Na2MnGa2O6 [C2/m] by r2SCAN+U → average QTAIM charge of Na 0.88 e, average QTAIM charge of Mn 1.99 e, average QTAIM charge of Ga 1.96 e, average QTAIM charge of O -1.28 e